Calculated properties

compound  symmetry  system  method  remark  defect formation energy [eV]
tetragonal Ir4 Rh5  I4/mmm  neutral oxygen at an interstitial site, 27-atom cell, Rh-rich  SCAN+rVV10  doubtful: it includes the strain energy of another functional's geometry  2.54
Hf5Cu3  P4/mmm  neutral Hf-on-Cu antisite (13-fold site), 32-atom cell, Hf-rich  optPBE-vdW  doubtful: it includes the strain energy of another functional's geometry  1.24